DFT results

GGA-PBE run on B33 ZrNi (remark: doubtful: the average over energy may be far from the value at the Fermi level itself, and can even change the other way) finished: density of states N(E) averaged over approximately E_F ± 0.4 eV = 0.801 states/eV per atom
r²SCAN run on cubic Laves phase MgCu₂ finished: density of states N(E) averaged over approximately E_F ± 0.4 eV = 0.365 states/eV per atom